Computed values

the reaction N2O* → NO* + N* on Mo(110) precovered with 1.7 PhEt per nm², 1.75 nm² cell, PhEt: ethylbenzene by harmonic transition-state theory on RPBE//rev-vdW-DF2 (remark: it may split as it lands; the search may have missed a lower arrangement of the layer) → log10 of the forward rate constant in s⁻¹ (200 °C) 9.2, log10 of the forward rate constant in s⁻¹ (300 °C) 9.9, log10 of the forward rate constant in s⁻¹ (400 °C) 10.4
Al₃Ir (P6₃/mmc), freestanding 0.98-nm-diameter nanowire oriented along the [0001] direction, Al₂₈Ir₁₀ per period, 38 atoms in total by RPBE on rescaled r²SCAN geometries (remark: this method missed its lab check on elements' work functions; partly reconstructed from the ideal cut; run without spin, though it may be magnetic) → work function 4.28 eV
initially bare monoclinic WO3(001), after replacing 0.9 O per nm² by 2 Br each, 1.08 nm² cell by RPBE//r²SCAN+rVV10 → shift of the vacuum level from the unmodified surface (against the potential deep in the slab) 0.19 eV
amorphous In-Ga oxide (In:Ga = 3:1), O atom (bonded to 4 In; 3.71 Å from the defect) at an O vacancy (charge 0; the missing O was bonded to 3 In and 1 Ga; nearest metals In at 1.5 Å, In at 2.4 Å, Ga at 2.5 Å, In at 2.6 Å and In at 2.8 Å) by r²SCAN (remark: such values missed their lab check; a learned potential made the glass; it may ionize in a larger cell; includes a lasting rearrangement of the glass; the sign means little, as η is near 1) → quadrupole coupling C_Q of ¹⁷O 1.99 MHz, field-gradient asymmetry η 0.91
reaction Ti(CH3CH(CH3)O)4* → Ti(CH3CH(CH3)O)3(CH3C(CH3)O)* + H* on Si/Ti-terminated C54-TiSi2(131) (axes a < b < c) by rev-vdW-DF2 → C-H distance in the transition state (breaking bond) 1.80 Å, magnitude of the transition state's imaginary frequency (rigid slab) 450 cm-1, net Bader charge on the adsorbate in the transition state -0.60 e, zero-point correction to the forward barrier -0.20 eV
Ir(111)-(2×2)-O (θ = 1/4, fcc sites), I atom (bonded to Ti, and to Ir of the surface) of intact adsorbed TiI4, 0.98 nm⁻² coverage by r²SCAN+rVV10 (remark: at best metastable, as a reacted form is lower; a bond of the surface opens) → bond length I-Ti 2.97 Å, bond length I-Ir (to the surface) 2.65 Å, height above the adsorbate-free surface's top heavy atom 1.5 Å
4H-carborundum, Ru_Si, 4H polytype, charge +1, spin 1/2, on the hexagonal site of Si, about C1 symmetry, nucleus: Ru with 4 C at 1.95 to 1.97 Å, part of the defect and with the most spin by DD-PBE0 on HSE06 geometries (remark: not checked against measurements; sensitive to the k-mesh; rough, as it's sensitive to the k-mesh; the sign means little, as η is near 1) → quadrupole coupling eQVzz/h of ¹⁰¹Ru -152 MHz
α-quartz SiO2(0001) with 9.7 geminal silanols per nm², etch step (*O)2Si(OH)2 + HCl(g) + H2O(g) → (*O)2SiCl(OH) + H2O(g) + H2O(g) (HCl replacing OH, with H2O as the proton's relay), 1.44 nm² cell by RPBE//r²SCAN+rVV10 (remark: not checked against measurements) → reaction energy (from the separated reactants to the separated products) 0.48 eV, reaction energy (from the separated reactants to the adsorbed products, before desorption) 0.38 eV, desorption energy of both gaseous products 0.10 eV
wurtzite gallium mononitride, Ru_Ga, charge 0, spin 1/2, about Cs symmetry, nucleus: Ga with 4 N at 1.94 to 1.95 Å, 3.24 Å from the atom with the most spin, mean of 2 alike by HSE (remark: the isotropic part lacks core polarization) → isotropic ⁶⁹Ga hyperfine coupling a 56.5 MHz, axial ⁶⁹Ga hyperfine coupling b (A∥ = a + 2b) 2.26 MHz
the aqueous cleavage of the Si-H bond of SiH(GeH3)(OH)-H (a cluster model of SiGe) by water, 3 further explicit waters, in pure water, associative path by r²SCAN-D4/SMD//B3LYP-D4 (remark: this method missed its lab check; the change with temperature is unreliable) → log10 of the Eyring rate per bond in s⁻¹ (80 °C, in pure water) -0.3, log10 of the Eyring rate per bond in s⁻¹ (160 °C, in pure water) 0.5
ordered Ga₀.₇₅Al₀.₂₅P (P-43m), Zn_Ga, ordered alloy by DD-RSH-CAM + a hydrogenic model with r²SCAN's band mass (remark: this method missed its lab check) → transition level above valence band (0/-1) 0.08 eV, transition level below conduction band (0/-1) 2.30 eV
ferroelectric orthorhombic hafnium(IV) oxide, La_Hf-F_O complex, charge +1, spin 1/2, on the O site with 3 Hf at a mean 2.10 Å, about C1 symmetry, nucleus: O with 1 O at 2.07 Å and 4 Hf at 2.19 to 2.33 Å, 2.07 Å from the atom with the most spin by r²SCAN on HSE06 geometries (remark: a lower, rearranged state exists; the electron may be partly the host's own; in a test radical the isotropic part was over 25% off the all-electron value) → isotropic ¹⁷O hyperfine coupling a -85.6 MHz, axial ¹⁷O hyperfine coupling b (A∥ = a + 2b) -62.8 MHz
ordered Mg₀.₁₂₅Zn₀.₈₇₅Se (F-43m), Pt_Mg, atomically ordered alloy, each species in equilibrium with its pure elemental phase by rev-vdW-DF2 with HSE06 band edges (remark: not checked against measurements) → formation energy with Fermi level in mid gap 4.03 eV, most stable charge with Fermi level in mid gap 0.00 e
cubic Dy₂O₃, copper on the dysprosium site, Wyckoff 8a site with 6 O neighbours, mean distance 2.28 Å, under the most favourable growth conditions, Δμ_Cu = -0.51 eV and Δμ_Dy = -7.83 eV relative to the elemental phases by r²SCAN with HSE06 band edges (remark: the guest's 4f shell is frozen; not checked against measurements) → formation energy with Fermi level in mid gap 1.69 eV
Si• dangling bond, back-bonded to C, C and O, near the SiO₂/3C-SiC(001) interface, 0.8 Å into the 3C-SiC from interface 1, total charge +1, reaction: Si-H + H on an anion → bare Si + H2 by HSE (remark: one path at one site in one model; a higher saddle may be missing; this method missed its lab check) → energy of the transition state relative to the neutral dangling bond alone, H2 in the gas and a hole at the valence edge of 3C-SiC -0.62 eV
wet-chemical oxidation of the Ge-H bond in GeH(GeH₃)₂-H (cluster model for Ge) with an aqueous Br₂ solution, extra explicit H2O: 3, etchant: 1 mol/L, mechanism: one-step oxidation by PBE0-D3(BJ)/SMD//B3LYP-D4 (remark: this method missed its lab check; rough, as its top isn't a saddle; ωB97M-V's barriers for Ge and SiGe are far above those from measured etch rates) → Gibbs energy barrier at 25 °C (largest rise from the reactants or any minimum reached first) 31.6 kJ/mol, log10 of the Eyring rate per bond in s⁻¹ (25 °C, 1 mol/L of etchant) 7.3
amorphous 2:1:2 indium-gallium-zinc oxide, Ga atom (bonded to 4 O; 3.96 Å from the defect) at interstitial H (charge -1; as a hydroxyl; nearest metals Zn at 2.6 Å, Zn at 2.7 Å, In at 2.7 Å, Ga at 3.0 Å and Zn at 3.2 Å) by r²SCAN (remark: not checked against measurements; a learned potential made the glass; it may ionize in a larger cell; metals trap two of the electrons, and in HSE06 such forms are almost never as stable as charge +1; includes a lasting rearrangement of the glass; without the cell's charged background, about 0.2 eV higher per unit of positive charge; with the core hole its sign may differ) → initial-state Ga 1s binding-energy shift (relative to its element's mean in the defect-free film) 0.07 eV, initial-state Ga 1s binding-energy shift (relative to the same atom without the defect) -0.01 eV
amorphous 3:2:1 indium-gallium-zinc oxide, O atom (bonded to 3 In at 2.06 to 2.13 Å), defect-free, melt-quenched sample 8 by r²SCAN with semicore states (remark: such values missed their lab check; a learned potential made the glass) → quadrupole coupling C_Q of ¹⁷O 4.52 MHz
4H polytype of SiC (P6₃mc) in which oxygen occupies 1.56% of the silicon sites (7.6×10²⁰ dopants per cm³), periodic array of neutral dopants, site beside 4 C (hexagonal), at the undoped r2SCAN lattice, second-lowest competing form, site symmetry 3m by r²SCAN (remark: not checked against measurements) → energy relative to the preferred form with site symmetry m 0.48 eV, mean nearest-neighbor distance of O 2.000 Å, shortest nearest-neighbor distance of O 1.516 Å, longest nearest-neighbor distance of O 2.161 Å, displacement of O from the lattice site 0.33 Å
Si₀.₅Ge₀.₅(100) surface with OH bound to the Si atom and H to the Ge atom of each dimer, on alternating sides of the row, C atom (in C2H5Zn; bonded to 3 H and C) of reacted ZnEt2 (split into C2H5Zn (on Ge and O) and C2H5 (on Si)), 0.82 nm⁻² coverage by r²SCAN ΔSCF on r²SCAN+rVV10 geometries (remark: not checked against measurements; one random arrangement of the alloy; other products may be lower) → core-level C 1s binding-energy shift (relative to C bonded to 3 H and C in gaseous ZnEt2) -0.79 eV, initial-state part of the C 1s shift (relative to C bonded to 3 H and C in gaseous ZnEt2) 0.53 eV, final-state (screening) part of the C 1s shift (relative to C bonded to 3 H and C in gaseous ZnEt2) -1.32 eV
amorphous 1:3:2 indium-gallium-zinc oxide, O atom (neighbours Zn at 1.99 Å (which has 4 O), Zn at 2.03 Å (4 O), In at 2.11 Å (5 O), In at 2.12 Å (5 O); 2.42 Å from the defect) at interstitial H (charge -1; as H on metal; nearest metals Zn at 1.8 Å, In at 2.0 Å, Zn at 2.6 Å, Ga at 2.8 Å and Ga at 2.9 Å) by r²SCAN ΔSCF (remark: not checked against measurements; a learned potential made the glass; usually not the lowest form at this charge; without the cell's charged background, about 0.2 eV higher per unit of positive charge) → core-level O 1s binding-energy shift (relative to its element's mean in the defect-free film) -0.83 eV
the aqueous cleavage of the Si-N bond of SiF3-N(SiH3)2 (a cluster model of silicon nitride) by H3PO4, no further explicit waters, etchant at 1 mol/L, associative path by LC-ωPBE-D3(BJ)/SMD//B3LYP-D4 (remark: this method missed its lab check) → Gibbs energy of the reactant complex relative to the separated reactants (25 °C) 28.0 kJ/mol, Gibbs energy of the first transition state relative to the separated reactants (Si-O forms, 25 °C) 31.2 kJ/mol, Gibbs energy of the first intermediate relative to the separated reactants (adduct, 25 °C) 21.8 kJ/mol, Gibbs energy of the second transition state relative to the separated reactants (H transfer, 25 °C) 35.0 kJ/mol, Gibbs energy of the second intermediate relative to the separated reactants (adduct, 25 °C) 9.0 kJ/mol, Gibbs energy of the third transition state relative to the separated reactants (Si-N breaks, 25 °C) 26.6 kJ/mol
α-aluminum(III) oxide (R-3c), Au_Al, charge -1, spin 1/2, about C1 symmetry, nucleus: O with 3 Al at 1.81 to 1.93 Å and 1 Au at 2.05 Å, 2.05 Å from the atom with the most spin by DD-PBE0 on HSE06 geometries → isotropic ¹⁷O hyperfine coupling a -47.2 MHz, axial ¹⁷O hyperfine coupling b (A∥ = a + 2b) -19.5 MHz, net spin on the atom (in its Voronoi cell) 0.105 electrons
O vacancy near the amorphous La₂O₃/amorphous HfO₂ interface, a-La₂O₃ side, 2.3 Å from interface 1, site with 4 La nearest neighbors by HSE (remark: one site in one model; this method missed its lab check) → isotropic La-139 hyperfine coupling of the atom with the most spin (charge state +1) 217.5 MHz
step SiH₄* + Br* → SiH₃* + HBr* on Mo₅Si₃(110) with Si termination by harmonic transition-state theory on RPBE//rev-vdW-DF2 → log10 of the forward rate constant in s⁻¹ (200 °C, per site at unit coverages) -3.2, log10 of the forward rate constant in s⁻¹ (300 °C, per site at unit coverages) -0.2, log10 of the forward rate constant in s⁻¹ (400 °C, per site at unit coverages) 1.8, log10 of the backward rate constant in s⁻¹ (300 °C, per site at unit coverages) 8.0
rutile tin(IV) oxide (P4₂/mnm), Os_Sn, lowest-energy configuration for each charge state by HSE (remark: not checked against measurements) → transition level above valence band (+1/0) 2.17 eV, pressure coefficient of the transition level's height above the valence band (+1/0) 6 meV/GPa, pressure coefficient of the transition level's depth below the conduction band (+1/0) 49 meV/GPa
α-quartz GeO2 (P3121), Y on Ge's site next to a vacancy of O, charge 0, spin 1/2, about C1 symmetry, nucleus: O with 2 Ge at 1.76 to 1.78 Å, 2.57 Å from the atom with the most spin by PBEsol on HSE06 geometries (remark: this charge is never the stable one) → isotropic ¹⁷O hyperfine coupling a -99.7 MHz, axial ¹⁷O hyperfine coupling b (A∥ = a + 2b) -10.2 MHz, quadrupole coupling eQVzz/h of ¹⁷O -6.55 MHz, net spin on the atom (in its Voronoi cell) 0.088 electrons
product complex of the gas-phase abstraction Ti(CH3CH(CH3)O)4 + OH → Ti(CH3CH(CH2)O)(CH3CH(CH3)O)3 + H2O, multiplicity: doublet by r²SCAN-D4//ωB97X-D3(BJ) (remark: not checked against measurements) → enthalpy at 298 K relative to the separated reactants -97.4 kJ/mol
amorphous 1:2:1 indium-gallium-zinc oxide, O atom (bonded to 3 In and 1 Ga; 3.01 Å from the defect) at an O vacancy (charge 0; the missing O was bonded to 1 In, 1 Ga and 1 Zn; nearest metals Ga at 1.7 Å, In at 1.8 Å, Zn at 1.9 Å, Ga at 3.7 Å and In at 4.0 Å) by HSE06 on r²SCAN geometries (remark: such values missed their lab check; a learned potential made the glass) → quadrupole coupling C_Q of ¹⁷O -2.91 MHz
rhombohedral lanthanum aluminium oxide, N_O-N_O complex, lowest-energy configuration for each charge state by r²SCAN (remark: rough, as the host's stress is far from linear; depends on the cell's size; not checked against measurements) → pressure coefficient of the transition level's height above the valence band (+4/+3) -29 meV/GPa, pressure coefficient of the transition level's depth below the conduction band (+4/+3) 23 meV/GPa
reaction WO₂Cl₂(g) + SiH₂Cl₂(g) → WO₂(SiHCl₂)Cl(g) + HCl(g) by PW6B95-D3(BJ)//ωB97X-D3(BJ) (remark: not checked against measurements) → reaction enthalpy at 298 K 118.3 kJ/mol
amorphous gallium zinc oxide with an atomic Ga:Zn ratio of 5:1, Ga atom (neighbours O at 1.83, 1.87, 1.90 and 1.99 Å; nearest metal Ga at 2.92 Å; 2.13 Å from the defect) at an O vacancy (charge +1; the missing O was bonded to 3 Ga; nearest metals Ga at 1.9 Å, Ga at 2.1 Å, Ga at 2.9 Å, Ga at 3.0 Å and Zn at 3.5 Å) by LAK on r²SCAN geometries (remark: not checked against measurements; a learned potential made the glass; the isotropic part lacks core polarization; this form is never the stable one in HSE06) → isotropic ⁶⁹Ga hyperfine coupling 254 MHz, principal ⁶⁹Ga hyperfine value (smallest in size) 234 MHz, principal ⁶⁹Ga hyperfine value (middle in size) 236 MHz, principal ⁶⁹Ga hyperfine value (largest in size) 292 MHz